Compound  Symmetry  System  Functional  Minimum O-Al distance [Å]  O off-site displacement [Å]
NiAl  No. 221  F-O pair (both atoms off-center substitutionals on Ni sites), CsCl type structure, 108-site supercell, 2.40 Å apart, on lattice sites 2.86 Å apart, sharing no host neighbours, F beside 2 Al, O beside 4 Al  r²SCAN  1.92  1.33